Compound & Space group & Theory & Remark & Mixing enthalpy with respect to I4/mmm Cs$_2$PtF$_4$Cl$_2$ and I4/mmm Cs$_2$PtF$_4$Br$_2$ [meV per atom] \\
\hline
BrClCs$_2$F$_4$Pt & #107 & LDA & doubtful: it includes the strain energy of another functional's geometry & 1.240 \\